| Crystal | Symmetry | Case | Method | DOS near E_F (about ±0.4 eV) [states/eV per atom] |
|---|---|---|---|---|
| Rh18BiP11 | C2 | - | r2SCAN-L | 0.421 |
| Al9Ag2Ti | P4/mmm | - | HSE06 | 0.338 |
| CuPd6Pt | P4/mmm | substitutional Ag impurity at the Cu site (Ag_Cu), 1 in 4 | PBEsol | 1.466 |
| CrMoW3N5 | P3m1 | substitutional Ta impurity at the Mo site (Ta_Mo), 1 in 4 | SG4 | 0.608 |